First-principles data

According to r²SCAN+SOC, the (110) surface of tetragonal BaSr4Zn (space group P4/mmm) (8.5 Å thick film) has a theoretical bandgap energy of 0.00 eV.